Calculated properties

gas-phase dissociation NbO(OH)(OiPr)2⁻ → NbO(OH)(OiPr) + OiPr⁻ by ωB97M-V//ωB97X-D3(BJ) (remark: not checked against measurements) => dissociation energy at 0 K 3.02 eV
gas-phase dissociation Mg(SiMe3)Cl⁻ → MgCl + SiMe3⁻ by ωB97M-V//ωB97X-D3(BJ) (remark: not checked against measurements) => dissociation energy at 0 K 2.14 eV
the gas-phase dissociation CoCp(SMe2)⁺ → CoCp + Me2S⁺ by ωB97M-V//ωB97X-D3(BJ) (remark: not checked against measurements) => dissociation energy at 0 K 4.05 eV
the gas-phase dissociation W(vtms)(CO)4⁻ (rearranged) → W(vtms)(CO)3⁻ (rearranged) + CO, vtms: vinyltrimethylsilane by ωB97M-V//ωB97X-D3(BJ) (remark: not checked against measurements) => dissociation energy at 0 K 1.53 eV
gas-phase dissociation GaCl2(hfac)⁺ → GaCl2 + hfac⁺ (rearranged), hfac: hexafluoroacetylacetonato by ωB97M-V//ωB97X-D3(BJ) (remark: not checked against measurements) => dissociation energy at 0 K 4.24 eV
gas-phase dissociation Ru(vtms)(CO)3⁺ → Ru(vtms)(CO)2⁺ + CO, vtms: vinyltrimethylsilane by ωB97M-V//ωB97X-D3(BJ) (remark: not checked against measurements; far from the other functionals) => dissociation energy at 0 K 1.04 eV
the gas-phase dissociation MnCp(CO)2(CNMe)⁺ → Mn(CO)2(CNMe) + Cp⁺, CNMe: methyl isocyanide by ωB97M-V//ωB97X-D3(BJ) (remark: not checked against measurements; the double hybrid and the other functionals disagree) => dissociation energy at 0 K 6.32 eV
gas-phase dissociation Sn(iPr)(NMe2)3⁺ → Sn(iPr)(NMe2)2 + NMe2⁺ (rearranged) by ωB97M-V//ωB97X-D3(BJ) (remark: not checked against measurements) => dissociation energy at 0 K 1.35 eV